Computed values

marcasite-type NiSe2 (Pnnm) by r2SCAN+rVV10 => theoretical energy band gap 0.15 eV
tetragonal KHf2N3 (#139), neutral N vacancy defect by r2SCAN => total magnetic moment change ΔM upon vacancy formation 0.00 μ_B
orthorhombic CaMgMnO4 (#26) by r2SCAN+U => formation energy from the elements -2.67 eV atom⁻¹
hexagonal Ca6IrGa2 (#189) by r2SCAN => density 3.79 g/cm3, energy relative to competing phases 40 meV per atom, E_coh 3.18 eV atom⁻¹, N(E_F) 0.48 per eV per atom
monoclinic TmMg2SbN4 (#13) by r2SCAN+rVV10 => shear modulus G 136 GPa, tensile modulus 325 GPa
rhombohedral TiCrC2 (#166) by r2SCAN (remark: the magnetic order is undecided) => largest atom-resolved magnetic moment 1.77 μ_B, volume magnetization μ_0M 0.55 T, magnitude of the spin polarisation P at the Fermi energy 71 %, energy gain of the FM state over the most stable alternative spin configuration 1 meV per magnetic atom
monoclinic Zr2CuZn2Al (#12) by r2SCAN => cell volume per atom 16.4 Å^3/atom
MgHg2S3 (Imm2) by HSE06 => theoretical minimum direct band gap 1.54 eV, theoretical SOC-corrected band gap 1.53 eV
BiZnAsO6 (P-31c) by r2SCAN => cell volume per atom 10.9 Å^3/atom
trigonal aluminum orthovanadate (#152) by r2SCANh => cell volume per atom 15.4 Å^3/atom
orthorhombic barium ferrate(VI) (#62), (211) slab by r2SCAN => γ_surf 0.44 J/m²
Sc4Zr2Ti3Al19 (P4/mmm) by r2SCAN => formation energy from the elements -0.46 eV atom⁻¹